{"formula": "MoRuNiAl", "sg": "F-43m", "xc": "HISS", "remark": "doubtful", "volume [Å³ per atom]": 14}
{"formula": "Co₂TaSi₃", "sg": "P4̄m2, #115", "xc": "PBEsol", "energy of formation [eV per atom]": -0.5}
{"formula": "WNi₃", "sg": "P6₃/mmc, #194", "case": "with the lattice vectors of WIr₃", "xc": "HSE06", "remark": "doubtful", "density of states within about 0.2 eV of the Fermi level [states/eV per atom]": 0.473}
{"formula": "NbAgNi₄", "sg": "F4̄3m, #216", "xc": "PBEsol", "lowest optical phonon at the zone centre (negative if imaginary) [cm⁻¹]": 106.0}